We ran GGA-PBEsol on La2NiPtSn (Pm) and found that its average volume per atom is 23.2 A^3/atom.